DFT results

crystal; system; theory; remark; Co 2p3/2 core-level binding energy (CLBE, Fermi-level reference, aligned to one measured peak) [eV]
bare (0001)-oriented cobalt surface; "surface Co atom (bonded to 9 Co, and to O of the adsorbate; level with the adsorbate-free surface's top heavy atom; one of 3 alike) beside the adsorbed product of the step MoOCl4 → MoOCl3* + Cl*, at a coverage of 1.19/nm²"; r²SCAN ΔSCF on r²SCAN+rVV10 geometries; "its lab check passed, but had no case like this; its calibration, in a metal, may not carry over; the product may have lower forms; about the mean of a spin-split line"; 778.36
clean Si-Co-Si trilayer-terminated CoSi₂(111); "surface Co atom (bonded to 7 Si, and to O of the adsorbate; 0.5 Å below the adsorbate-free surface's top heavy atom) beside intact adsorbed OH, at a coverage of 0.91/nm²"; RPBE ΔSCF on r²SCAN+rVV10 geometries; "its lab check passed, but had no case like this; its calibration, in a metal, may not carry over"; 778.25